| formula | symmetry | case | theory | remark | result |
|---|---|---|---|---|---|
| orthorhombic GdCoPbSi2 | Aem2 | - | PET-OMat-S (machine-learned potential) | - | cell volume per atom 19.5 Å^3/atom |
| rhombohedral Zr4C2PO | R-3m | - | SG4 | - | mean density of states in a window of roughly ±0.2 eV centred on EF 0.333 states/eV per atom |
| tetragonal rutile SnO2 | - | biaxially strained by -2.25% in the (100) plane, cell otherwise fixed | GGA-PBEsol | - | hole effective mass (harmonic mean over directions) 1.687 m_0; energy difference ΔE with respect to the unstrained lattice 19.13 meV/atom; half-trace of the in-plane stress tensor (compression negative) -10.93 GPa |
| rhombohedral Hf2NiAl3 | R-3m | - | r²SCAN | - | K0 141 GPa |
| TiPtSi2 | Pmmm | -3% uniaxial strain along [010] | PET-MAD-S 1.6 (machine-learned potential) | doubtful: it relaxed to a cell whose proportions differ from the given one's by over 8% | energy difference ΔE with respect to the unstrained lattice 5.034 meV/atom; uniaxial tensile stress (negative in compression) -3.788 GPa |
| monoclinic VWO5 | C2/c | - | v2-sregTM | - | calculated E_gap 0.00 eV |
| hexagonal DySH | P-6m2 | - | LDA (VWN) | - | net magnetic moment μ 1.66 Bohr magnetons per atom |
| monoclinic Y2Mn2Ga2C | C2/m | - | PBEsol+DMFT | doubtful: the result may owe much to the strain of another method's geometry | maximum PM-phase persistent d-shell moment 2.318 Bohr magnetons |
| monoclinic Sr3Cd2SnGe | C2/m | - | GGA-PBEsol | doubtful: it relaxed to a cell whose proportions differ from the given one's by over 8% | mean density of states in a window of roughly ±0.4 eV centred on EF 0.575 states/eV per atom; energy relative to the Imm2 ordering -2.379 meV/atom |
| Re2GaC | P63/mmc | - | rSCAN | - | mean density of states in a window of roughly ±0.2 eV centred on EF 0.764 states/eV per atom |
| monoclinic MgAg5 | C2/m | - | SevenNet-0 (machine-learned potential) | - | enthalpy of formation -0.11 eV per atom |
| tetragonal NbIr | P4/mmm | ε = +2% along [001], all other strain components zero | r²SCAN | - | mean density of states in a window of roughly ±0.2 eV centred on EF 0.824 states/eV per atom; average band velocity magnitude at EF 6.255 10⁵ m/s; uniaxial tensile stress (negative in compression) 8.949 GPa |
| rhombohedral SrBiFeSnO6 | R3 | with the lattice vectors of SrBiFeTiO6 | GGA-PBEsol | - | net magnetic moment μ 0.50 Bohr magnetons per atom |
| Au7Pb | Fm-3m | - | GGA-PBEsol | - | K0 142 GPa |
| monoclinic La2YCu3O6 | C2/m | +3% (001) biaxial strain | LDA | - | hole effective mass (harmonic mean over directions) 1.656 m_0 |
| rhombohedral ordered Ge2.5Si2.5C2 | R3m | - | r²SCAN | - | enthalpy of formation 0.49 eV per atom |
| AlNbF8 | Amm2 | - | evGW0@r2SCAN | - | calculated lowest direct bandgap 10.48 eV; median optical transition energy E_med 17.92 eV |
| monoclinic C2H5F6N2Bi | P21/c | - | r2SCAN+D4 | - | calculated lowest direct bandgap 3.537 eV |
| 6H-SiC | P63mc | +0.75% shear strain between [1-100] and [11-20] | PET-OMAD-S (machine-learned potential) | - | energy difference ΔE with respect to the unstrained lattice 0.313 meV/atom; shear stress 1.312 GPa |
| wurtzite InP | P63mc | [0001]–[1-100] shear strain: +2.25% | Vashishta (force field) | - | energy difference ΔE with respect to the unstrained lattice 1.170 meV/atom; shear stress 0.616 GPa |
| monoclinic Ag2AuSb4 | C2/m | +1% (001) biaxial strain | GGA-PBEsol | - | mean density of states in a window of roughly ±0.2 eV centred on EF 0.463 states/eV per atom; energy difference ΔE with respect to the unstrained lattice 1.128 meV/atom; half-trace of the in-plane stress tensor (compression negative) 0.876 GPa |
| trigonal ordered Mo0.25W0.75S1.75Te0.25 | P3m1 | - | GFN1-xTB (tight binding) | doubtful: it relaxed to a cell whose proportions differ from the given one's by over 8% | K0 66 GPa |
| tetragonal Ti2CoAl5 | P4/mmm | - | GGA-PBEsol | - | enthalpy of formation -0.43 eV per atom |
| monoclinic Al4B2N4AsP | Cm | with the lattice vectors of Ga4B2N4AsP | mBEEF | - | hole effective mass (harmonic mean over directions) 0.434 m_0 |